First-principles data

Calculations on the (100) surface plane of Zr2Au2In (P4/mbm) (terminated by half a plane of In over Au) with DFT (r2SCAN) yield a surface energy σ of 1.5 J m⁻².